First-principles data

The mean line of the regular In atoms inside the In0.5Ga0.5As in a stack of Al2O3 on In0.5Ga0.5As(001) with As termination was studied in PBEsol on HSE06 geometries (remark: one small model of the interface; the alloy is an ordered stand-in), where its std. dev. over atoms of the initial-state In 3d BE shift equals 0.03 eV.

Within PBEsol on HSE06 geometries, the mean line of the regular In atoms inside the amorphous InGaZnO4 in a stack of amorphous SiO2 on amorphous InGaZnO4 (remark: one small model of the interface) is found to have a std. dev. over atoms of the initial-state In 3d BE shift of 0.14 eV.